Calculations on Ba₂AgO₃ (barium silver oxide) in Immm, no. 71 with r2SCAN yield a computed band gap of 0.0 eV.